When an amorphous In3GaZn2O8 layer capped with amorphous Al2O3 (interface-2) is calculated with TASK (remark: one small model of the interface; the same calculation in HSE06 missed its lab check), the valence band offset (VBM of amorphous In3GaZn2O8 less that of amorphous Al2O3) is 0.64 eV and the conduction band offset (CBM of amorphous Al2O3 less that of amorphous In3GaZn2O8) is 3.41 eV.

When the reaction CuCl* + Al* → AlCl* + Cu* on Cu(111) is calculated with rev-vdW-DF2 (remark: the saddle is only one stage's, and another may be higher; DFT didn't follow the whole path), the Cu-Cl distance in the transition state (breaking bond) is 2.10 Å, the Cl-Al distance in the transition state (forming bond) is 4.05 Å, the magnitude of the transition state's imaginary frequency (rigid slab) is 25 cm-1 and the net Bader charge on the adsorbate in the transition state is 0.51 e.